Computed values

freestanding ZrO2 membrane with (101) faces and 6 cation layers, derived from the tetragonal P42/nmc polymorph, indexed to lattice parameters 3.6, 3.6 and 5.2 Å, clean slab, each 45 Å² surface cell containing 1 O vacancy and 1 Zn on outermost-layer Zr sites
functional: r2SCAN+rVV10
remark: not checked against measurements; the doped film is only metastable
mean change on doping in the bond vectors of cation layer 1 (counted from the face near the dopants): 0.61 Å
mean change on doping in the bond vectors of cation layer 2 (counted from the face near the dopants): 0.30 Å
mean change on doping in the bond vectors of cation layer 3 (counted from the face near the dopants): 0.10 Å
mean change on doping in the bond vectors of cation layer 4 (counted from the face near the dopants): 0.03 Å
mean change on doping in the bond vectors of cation layer 5 (counted from the face near the dopants): 0.01 Å
mean change on doping in the bond vectors of cation layer 6 (counted from the face near the dopants): 0.01 Å

vacuum-separated Hf0.5Zr0.5O2 (-111) slab containing 6 cation layers and constructed from the monoclinic structure (space group P21/c), Hf and Zr in alternate planes, bare, doped with 1 Be for Hf and 1 O vacancy per 44 Å² cell, dopants in the middle layers
functional: r2SCAN+rVV10
remark: not checked against measurements
mean change on doping in the bond vectors of cation layer 1 (counted from the surface, mean of both faces): 0.02 Å
mean change on doping in the bond vectors of cation layer 2 (counted from the surface, mean of both faces): 0.06 Å
mean change on doping in the bond vectors of cation layer 3 (counted from the surface, mean of both faces): 0.32 Å

free-standing (001) slab of polar orthorhombic (Pca21) ZrO2 with 6 cation layers, P ∥ c, 1×2 supercell of area 53 Å², 2 OH⁻/H⁺ adsorbate pairs on the +/− polar faces, 2 Sc on Zr sites plus 1 V_O, dopants in the first cation layer at the − face
functional: r2SCAN+rVV10
remark: not checked against measurements
mean change on doping in the bond vectors of cation layer 1 (counted from the polarization's positive face): 0.00 Å
mean change on doping in the bond vectors of cation layer 2 (counted from the polarization's positive face): 0.01 Å
mean change on doping in the bond vectors of cation layer 3 (counted from the polarization's positive face): 0.02 Å
mean change on doping in the bond vectors of cation layer 4 (counted from the polarization's positive face): 0.06 Å
mean change on doping in the bond vectors of cation layer 5 (counted from the polarization's positive face): 0.24 Å
mean change on doping in the bond vectors of cation layer 6 (counted from the polarization's positive face): 0.75 Å

a free-standing (101) film of 6 cation layers cut from tetragonal (P42/nmc) Hf0.5Zr0.5O2, indexed on a 3.6 × 3.6 × 5.2 Å cell, Hf and Zr in alternate planes, bare, doped with 2 Lu for Hf and 1 O vacancy per 45 Å² cell, dopants in the second cation layer
functional: r2SCAN+rVV10
remark: not checked against measurements
mean change on doping in the bond vectors of cation layer 1 (counted from the face near the dopants): 0.52 Å
mean change on doping in the bond vectors of cation layer 2 (counted from the face near the dopants): 0.29 Å
mean change on doping in the bond vectors of cation layer 3 (counted from the face near the dopants): 0.09 Å
mean change on doping in the bond vectors of cation layer 4 (counted from the face near the dopants): 0.04 Å
mean change on doping in the bond vectors of cation layer 5 (counted from the face near the dopants): 0.02 Å
mean change on doping in the bond vectors of cation layer 6 (counted from the face near the dopants): 0.01 Å

isolated slab with 6 metal-atom layers built from bulk antipolar Pbca ZrO2 in the (001) orientation, indexed with a = 10.1 Å, b = 5.3 Å, c = 5.1 Å, no adsorbates, La-doped in the second cation layer, 2 La on Zr sites and 1 O vacancy per 53 Å² cell
functional: r2SCAN+rVV10
remark: not checked against measurements
mean change on doping in the bond vectors of cation layer 1 (counted from the face near the dopants): 0.96 Å
mean change on doping in the bond vectors of cation layer 2 (counted from the face near the dopants): 0.96 Å
mean change on doping in the bond vectors of cation layer 3 (counted from the face near the dopants): 0.37 Å
mean change on doping in the bond vectors of cation layer 4 (counted from the face near the dopants): 0.05 Å
mean change on doping in the bond vectors of cation layer 5 (counted from the face near the dopants): 0.02 Å
mean change on doping in the bond vectors of cation layer 6 (counted from the face near the dopants): 0.01 Å

6-cation-layer rutile (P42/mnm) TiO2(110) slab in vacuum, 2×1 lateral cell (38 Å²), no adsorbates, 2 substitutional Sm at Ti sites and 1 V_O, dopants in the subsurface cation layer
functional: r2SCAN+rVV10
remark: not checked against measurements
mean change on doping in the bond vectors of cation layer 1 (counted from the face near the dopants): 0.17 Å
mean change on doping in the bond vectors of cation layer 2 (counted from the face near the dopants): 1.10 Å
mean change on doping in the bond vectors of cation layer 3 (counted from the face near the dopants): 0.24 Å
mean change on doping in the bond vectors of cation layer 4 (counted from the face near the dopants): 0.09 Å
mean change on doping in the bond vectors of cation layer 5 (counted from the face near the dopants): 0.02 Å
mean change on doping in the bond vectors of cation layer 6 (counted from the face near the dopants): 0.01 Å

a free-standing (001) film of 6 cation layers cut from monoclinic (P21/c) Hf0.5Zr0.5O2, Hf and Zr in alternate planes, 2×1 cell, bare, doped with 1 Ta for Hf and 1 N for O per 53 Å² cell, dopants in the second cation layer at the face with the lower vacuum level before doping
functional: r2SCAN+rVV10
remark: not checked against measurements
mean change on doping in the bond vectors of cation layer 1 (counted from the face with the higher vacuum level before doping): 0.00 Å
mean change on doping in the bond vectors of cation layer 2 (counted from the face with the higher vacuum level before doping): 0.01 Å
mean change on doping in the bond vectors of cation layer 3 (counted from the face with the higher vacuum level before doping): 0.02 Å
mean change on doping in the bond vectors of cation layer 4 (counted from the face with the higher vacuum level before doping): 0.04 Å
mean change on doping in the bond vectors of cation layer 5 (counted from the face with the higher vacuum level before doping): 0.07 Å
mean change on doping in the bond vectors of cation layer 6 (counted from the face with the higher vacuum level before doping): 0.05 Å